TaMnIr$_{2}$ (P4/mmm) | TASK | computed band gap: 0.0 eV
ordered Ga$_{0.5}$Al$_{0.5}$N (P4/mmm), +3% uniaxial strain along [100] | PBEsol | computed band gap: 1.0 eV